Simulation summary

Q: What does DFT (r2SCAN) give for tetragonal PtCu2Au2 (space group I4/mmm, #139)?
A: The V/N is 15 Å^3/atom.

Task: estimate the DFT-PBE result for monoclinic Tm2NiSiO6 (space group P21/c, #14).
Answer: V/N 10 Å^3/atom

Task: estimate the DFT (r2SCAN) result for PdCrO4 (space group Cmcm).
Answer: V/N 13 Å^3/atom

Task: estimate the vdW-DF3-opt2 result for orthorhombic NaCu2AlP2 (space group Ibam, #72).
Answer: density 3.39 g/cm³ and E_compound − E_competing phases 154 meV/atom

Q: What does r²SCAN+rVV10 give for tetragonal PtPb2 (space group I4/mcm, #140)?
A: The bulk modulus B_0 is 89 GPa.

Task: estimate the r²SCAN+rVV10 result for rhombohedral Cs2Cu3SnF12 (space group R-3m, #166) (remark: the magnetic order is undecided).
Answer: net spin moment 0.1 μ_B/atom

Task: estimate the LDA against the same mixture result for orthorhombic MgAgSb (space group Cmcm, #63) (compare: mixture).
Answer: ΔE_LDA vs. competing-phase mixture 30 meV/atom

Q: What does r²SCAN+U give for rhombohedral FeNF3 (space group R-3m, #166)?
A: The transport spin polarization for the optimal current direction is 0.0 %, the max. AM spin splitting is 0.00 eV and the mean altermagnetic band splitting is 0.000 eV.